First-principles data

Q: What does HSE give for Pb2TiRuO6 (Pmm2, No. 25) (+1.6% biaxial strain in the (001) plane)?
A: The theoretical electronic band gap is 0.00 eV.

Measurements on unstrained Cu0.8Ni0.2 (alloy) find a band gap of 0 eV (metallic, no gap).
Task: estimate the WC result for NiCu4 (R-3m) (+1.2% uniaxial strain along [0001]).
Answer: theoretical electronic band gap 0.00 eV

Task: estimate the EAM (force field) result for Fe4Co5Ni (P4/mmm, No. 123).
Answer: G_VRH 59.64 GPa, Young's modulus (Voigt–Reuss–Hill average) 161.1 GPa, elastic stiffness c11 203.2 GPa, elastic stiffness c12 167.7 GPa, elastic stiffness c13 167.4 GPa and elastic stiffness c33 202.4 GPa

Q: What does GGA-PBEsol give for RbLiF2 (C2/c, No. 15) (+2.4% uniaxial strain along [100], other dimensions held) (remark: doubtful)?
A: The harmonic mean of the directional hole effective masses is 5.528 m₀.